Task: estimate the r²SCAN+rVV10 result for HgInSeCl (P3m1, no. 156).
Answer: electrons per atom (filled shells, Hg 5d) 10, band centre from the valence band top (filled shells, Hg 5d) -4.48 eV, electrons per atom (filled shells, In 5s) 1.0, band centre from the valence band top (filled shells, In 5s) -6.71 eV, electrons per atom (filled shells, In 5p) 1.5 and electrons per atom (filled shells, Se 4p) 4.5

Q: What does r2SCAN give for NaCd4As3 (sodium cadmium arsenide) (R-3m, no. 166)?
A: The sunlight absorbed by an opaque piece is 61 %, the daylight through a 10 nm film is 40 %, the width of hyperbolic range is 0.00 eV and the mean interband ε2 from 800 to 2500 nm is 3.7.

Q: What does r²SCAN+rVV10 give for Na2USn2S6 (sodium uranium tin sulfide) (C2/m, no. 12)?
A: The electron density of states mass is 30 m_e, the effective density of conduction states at 300 K is 4.1e+21 per cm³, the distance to the next conduction band is 0.13 eV, the hole mass is 1.2 m_e, the hole density of states mass is 3.6 m_e and the effective density of valence states at 300 K is 1.7e+20 per cm³.

Q: What does r2SCAN give for TmPtAs (P63/mmc)?
A: The bulk modulus is 128 GPa.